Computed values

Crystal; Case; Method; Remark; Net p spin on the atom (in its PAW sphere) [electrons]
baddeleyite-type HfO2; complex of a sulfur substitutional on oxygen and a silicon substitutional on hafnium, charge -1, spin 1/2, on the O site with 4 Hf at a mean 2.20 Å, about C1 symmetry, nucleus: O with 1 Si at 1.70 Å and 2 Hf at 2.12 to 2.13 Å, 1.7 Å from the atom with the most spin; HSE06; this charge is never the stable one; 0.029